Calculated properties

compound; symmetry; system; theory; remark; EA [eV]
boron nitride (BN); -; neutral nitrogen-on-boron antisite (N(B)) in a sheet, supercell size: 32 atoms; HSE06; doubtful; 0.98
IGZO (InGaZnO4); No. 160; (11-20) slab, 6.6 Å thick film; PBEsol; -; 4.74
α-PbO2-type germania(001); -; 4.8 Å thick film; PBE0@PBE; -; 4.01
ZrSnS4; No. 10; 2D form, 2 monolayers; HSE06; -; 6.15
tetradymite-type Sb2SeTe2; -; 2D form, 1 monolayer; PBE+D3(BJ); -; 4.21
AlB2N3; -; 2D form; r2SCAN; -; 1.29
chalcopyrite silver thiogallate(110); No. 122; 6.0 Å thick film; PBE0@PBE; -; 3.39
CaMgGe2Si2(11-20); No. 160; 3.8 Å thick film; r2SCAN; -; 4.03